DFT results

Compound & Space group & System & Method & Remark & Result \\
\hline
V₃Ta₅ & P4/mmm, #123 & +1% isotropic strain within the (001) plane & PET-OMat-S (machine-learned potential) & - & V/N 16.6 Å³ per atom \\
Pb₃HgS₄ & P1, #1 & - & SCAN & - & average electron effective mass 0.29 m0 \\
V₃Se₄Te₂ & P3m1, #156 & ferromagnetic & GAM & - & DOS within ~0.4 eV of EF 0.559 states/eV per atom; spin polarization near the Fermi level -21.59 %; largest atomic spin magnetic moment 1.187 Bohr magnetons \\
NiFe₃O₆ & Cmmm, #65 & - & DFT (r2SCAN) & - & a 7.253 Å; lattice parameter b 9.621 Å; lattice parameter c 2.942 Å; crystallographic density Dx 5.213 g/cm3; average distance from each atom to its closest neighbor 1.865 Å; minimum first-shell distance around Fe 1.782 Å \\
Bi4Ti3O12 & I4/mmm & at 5 GPa & DFT (r2SCAN) & - & volumetric change -3.298 % \\
Mg2GdPd & I4/mmm & - & MACE-MPA-0 (machine-learned potential) & doubtful & E_form -0.27 eV/atom \\
Ga₆NAs₅ & P3m1, #156 & - & DFT-PBEsol & - & V/N 20.8 Å³ per atom \\
Nb₄VRh₅ & P4/mmm, #123 & -0.75% isotropic strain within the (001) plane & DFT-PBEsol & - & DOS within ~0.2 eV of EF 0.893 states/eV per atom; average of the two in-plane principal stresses (tension taken as positive) -2.918 GPa \\
MgBeMn2Te4 & Cm & +3% uniaxial strain along [010] & DFT-PBEsol & - & computed E_gap 1.14 eV \\
LiLuNiSn & F4̄3m, #216 & - & hybrid DFT (HSE06) & - & computed direct band gap 1.123 eV \\
Ca₂RhZnO₆ & C2/m, #12 & external pressure of 10 GPa & PET-OMat-S (machine-learned potential) & - & V/N 11.1 Å³ per atom \\
Ti₃Cu₂In₃ & P6̄2m, #189 & +0.8% isotropic strain within the (0001) plane & TM & - & magnetization M 0.08 Bohr magnetons per atom \\
AgCdAlTe3 & Cm & +0.8% biaxial strain in the (001) plane & PET-MAD-S 1.6 (machine-learned potential) & - & V/N 32.4 Å³ per atom \\
W2Ru & I4/mmm & - & SCAN+rVV10 & - & V/N 15.1 Å³ per atom \\
C₆H₁₂N₂S₄ & P1̄, #2 & - & PBEsol+D3(BJ) & without LO-TO splitting & highest Γ-point phonon frequency 3063 cm-1 \\
InAl₃P₃Sb & Pmm2, #25 & +2% [001] uniaxial strain & DFT (r2SCAN) & - & strain energy per atom 2.240 meV atom⁻¹; uniaxial stress (tension positive) 1.546 GPa \\